hybrid DFT (HSE06) gives the Mg–Mn complex (Mg(Ga)–Mn(Ga)) in wurtzite gallium(III) nitride (charge +1, spin 1, about Cs symmetry, nucleus: Ga with 4 N at 1.92 to 2.04 Å, 3.2 Å from the atom with the most spin, mean of 2 alike) a quadrupole coupling eQVzz/h of ⁶⁹Ga of 26.7 MHz, a field-gradient asymmetry η of 0.16, a net spin on the atom (in its Voronoi cell) of 0.008 electrons, a net s spin on the atom (in its PAW sphere) of 0.003 electrons and a net p spin on the atom (in its PAW sphere) of 0.006 electrons.
PBEsol on HSE06 geometries gives the Li–Zr complex (Li(Ga)–Zr(Ga)) in monoclinic gallium(III) oxide (charge 0, spin 1/2, on the Ga site with 4 O at a mean 1.84 Å and the Ga site with 6 O at a mean 2.00 Å, about C1 symmetry, nucleus: Ga with 4 O at 1.83 to 1.86 Å, 3.28 Å from the atom with the most spin) (remark: the sign means little, as η is near 1) a quadrupole coupling eQVzz/h of ⁶⁹Ga of 15.9 MHz.